Simulation summary

formula & symmetry & case & functional & remark & result \\
\hline
amorphous HfO$_2$ with 6.7 OH/nm² & - & reaction Hf(NMe2)4 → HfC8H24N4(H)* (in which the surface's O-H bond parts, with what it took from the surface in brackets; Hf(NMe2)4 = tetrakis(dimethylamido)hafnium) at a full inhibitor layer of butylphosphonic acid (bound by BuPO3H2 + OH* → PC4H10O3* + H2O; 3.3 per nm²), less one molecule per cell,, 1.19 nm² supercell, gas pressure 10 Pa & transition-state theory on HSE06-D3(BJ)//r2SCAN+rVV10 & not checked against measurements; from a constrained structure, not a true saddle; one patch of a glass that a learned potential made; the product can fall back, so it assumes a further step that takes 1 s; with estimated vibrations & log10 of the net rate per site in s⁻¹ at 150 °C, ignoring competing reactions -3.3; log10 of the net rate per site in s⁻¹ at 250 °C, ignoring competing reactions -6.7; log10 of the net rate per site in s⁻¹ at 350 °C, ignoring competing reactions -8.9 \\
hexagonal pentatitanium trisilicide & P6$_3$/mcm & point defect $\mathrm{Na_{Ti}}$, lowest-energy inequivalent site & PBEsol on r2SCAN geometries & not checked against measurements & defect formation energy of dissolved Na, chemical potentials fixed by bulk Na and bulk Ti 3.01 eV \\
amorphous SiO2 with 4.1 OH per nm² & - & Al atom (in C3H7AlO; bonded to O, and to 3 O of the surface) of the adsorbed product of the step O-H* + O-AlMe(OiPr)* → (O)2Al(OiPr)* + CH4 (earlier: AlMe2(OiPr) monomer binds at O-H and loses Me as CH4), coverage 0.69 per nm² & HSE06 ΔSCF on r2SCAN+rVV10 geometries & its lab check passed, but had no case like this; one small patch, and a learned potential made the glass; the surface is metastable, as it has a lower form; its calibration, in a metal, may not carry over; the product may have lower forms & BE(Al 2p3/2) relative to E$_{vac}$ of the surface prior to adsorption (single-line experimental calibration) 80.47 eV \\
MoF$_4$ on Si-terminated tetragonal MoSi$_2$(112) & - & - & r2SCAN+rVV10//rev-vdW-DF2 & the same calculation in rev-vdW-DF2 missed its lab check; some starts fell apart, so it may be short-lived & E$_{ads}$ (negative if bound) -3.36 eV; E$_f$ [reference phases: Mo(s), HF(g), H$_2$(g)] -3.36 eV \\
amorphous-phase TiSi$_2$O$_6$ & - & reaction Ti-O + H2O → Ti-OH + H-O of one molecule with one Ti-O bond, for one 1.75 Å Ti–O bond chosen for its low-energy transition state, attacked Ti coordinated by 4 O, leaving O by 2 Ti, Ti–O–Ti angle 99° & PBE0-D3(BJ) on r2SCAN+rVV10 geometries & the same calculation in r2SCAN+rVV10 missed its lab check on reaction energies; a learned potential made the glass; other bonds change too; the search is unsure in glasses with a metal; the attacked bond doesn't fully break; counted from a lower form of the glass & E(product) − E(empty glass) − E(free molecule) -1.12 eV \\
LaF3(0001) & - & reaction La* + 3 F* + Ga(NMe2)3(g) → La vacancy + LaF2(NMe2)(g) + GaF(NMe2)2(g) at a top La atom (originally bonded to 9 F), 1.33 nm² cell & r2SCAN+rVV10 & this method missed its lab check on which materials etch & overall reaction energy, normalised to the number of atoms removed 7.07 eV \\
perovskite compound BaTiO$_3$ & - & (111) film at +2% biaxial strain, space group Cm, pseudocubic axes a ≤ b ≤ c & DFT (LDA) & not checked against measurements; the cell is polar, so this may be a frozen ferroelectric's response & ionic polarisation using formal charges 25.0 μC/cm² \\
the aqueous cleavage of the Si-C bond of Si(OSiH3)(OH)2-CH3 (a cluster model of a low-k organosilicate) by water & - & 3 further explicit waters, in pure water, associative path & ωB97M-V/SMD//B3LYP-D4 & this method missed its lab check & electronic energy ΔE of the prereaction complex referenced to the free reactants -38.8 kJ mol⁻¹; electronic energy ΔE of transition state 1 (2 hydrogen transfers and Si–O bond formation) referenced to the free reactants 47.3 kJ mol⁻¹; ΔE$_{el}$ (separated reactants → INT1 adduct) 41.3 kJ mol⁻¹; electronic energy of the second transition state (2 hydrogen transfers) with respect to the isolated reactants 55.4 kJ mol⁻¹; ΔE$_{elec}$ of INT2 (adduct) vs. separated reactants 12.1 kJ mol⁻¹; electronic energy of the third transition state relative to the separated reactants (Si-C breaks and 2 H transfers) 148.8 kJ/mol \\
(100)-oriented Si$_{0.5}$Ge$_{0.5}$ in the 2×1 dimer reconstruction with one chemisorbed H at every dimer atom & - & C atom (in C5H13AlO; bonded to 3 H and Al; one of 2 alike) of reacted AlMe2(OiPr) (inserted into a surface Ge-Si bond), adsorption density 0.82 nm⁻² & r2SCAN on r2SCAN+rVV10 geometries & one random arrangement of the alloy; other products may be lower & C Bader charge (ground state) -0.70 e; final-state partial charge on C from Bader analysis, including the charge of the core hole -1.34 e; adsorbate Bader electron gain in the core-hole state (overstates charge transfer) 0.17 \\
cubic yttrium oxide & - & point defect $\mathrm{Ag_{i}}$ & DFT-r2SCAN & the guest may have taken a host atom's site; this charge state isn't settled & net atomic charge of Ag from Bader analysis, defect charge state -2 -0.57 e \\
otherwise H-terminated Si(111) & - & reaction SiH3CH3(g) → SiH3* + CH3* (dissociative adsorption) at two neighbouring top atoms (bare Si and bare Si), cell cross-section 1.15 nm² parallel to the surface & HSE06-D3(BJ)//r2SCAN+rVV10 & r2SCAN+rVV10 missed its lab check on barriers & activation barrier from the adsorbed state 0.90 eV; TS energy vs. separated reactants 0.48 eV; reverse activation energy 3.19 eV; energetic span δE, max(E$_j$ − E$_i$) with state j after state i 0.90 eV \\
reaction CH$_2$NH* → CH$_2$* + NH* on Ni-terminated δ-Ni$_2$Si(100) (axes b < a < c) & - & - & rev-vdW-DF2 & not checked against measurements & Δ$_r$E for separately adsorbed species 0.25 eV \\
splitting of the Si–O linkage of SiF$_3$-OSi(NH$_2$)$_3$ (a molecular model of silicon oxynitride) by the F⁻ anion in aqueous media & - & 3 extra explicit H2O, [etchant] = 1 M, associative pathway & PBE0-D3(BJ)/SMD//B3LYP-D4 & this method missed its lab check & Gibbs free energy of the fourth transition state (Si-O bond cleavage) relative to the separated reactants at 25 °C 22.2 kJ mol⁻¹; Gibbs energy ΔG of the post-reactive complex relative to the reactants at infinite separation (25 °C) -17.7 kJ mol⁻¹ \\
amorphous Al$_2$O$_3$ with 7.2 OH groups/nm² & - & N atom (bonded to 2 H and C, and to Al of the surface) of intact adsorbed tBuNH2, adsorption density 0.90 nm⁻² & HSE06 ΔSCF on r2SCAN+rVV10 geometries & one small patch, and a learned potential made the glass; the surface is metastable, as it has a lower form & BE(N 1s) relative to E$_{vac}$ of the surface prior to adsorption (single-line experimental calibration) 405.74 eV \\
gas-phase dissociative ionization e⁻ + Nb(NtBu) → Nb⁺ + NtBu + 2 e⁻ & - & - & r2SCAN-D4//ωB97X-D3(BJ) & not checked against measurements; an atom's spin-orbit lowering may be too small & 0 K thermochemical limit for the reaction 12.16 eV \\
gaseous CrO2Cl & - & name: chlorodioxochromium & binary-encounter-Bethe (BEB) theory on Hartree-Fock orbitals with an ωB97M-V threshold & not checked against measurements; its ionization threshold is unsure; Hartree-Fock's electronic state may differ from DFT's & k$_{iz}$ (Maxwellian, T$_e$ = 2 eV) 8.2e-17 m³/s; k$_{iz}$ (Maxwellian, T$_e$ = 3 eV) 9e-16 m³/s; k$_{iz}$ (Maxwellian, T$_e$ = 5 eV) 7.4e-15 m³/s; k$_{iz}$ (Maxwellian, T$_e$ = 10 eV) 4.5e-14 m³/s \\